Compound  System  Method  Remark  net atomic charge of the reacting Zr in the TS from Bader analysis [e]  net atomic charge of the reacting O in the TS from Bader analysis [e]  net atomic charge of the reacting F in the TS from Bader analysis [e]  net atomic charge of the reacting H in the TS from Bader analysis [e]
α-cristobalite SiO₂ cut along the (101) plane and hydroxylated to 4.9 Q³ Si–OH groups per nm²  etch step (*O)3Zr(OH) + HF(g) → (*O)3ZrF + H2O(g) (HF replacing OH; Zr in place of the reacting Si atom), A_cell = 1.63 nm²  r2SCAN+rVV10  the saddle covers only a later part of the step; charges from the smooth valence density  2.67  -1.31  -0.73  0.66